First-principles data

With hybrid DFT (HSE06), we obtain for an Yᵢ center in YOF (Pnma) a transition level above valence band (0/-1) of 6.13 eV and a transition level below conduction band (0/-1) of 0.53 eV.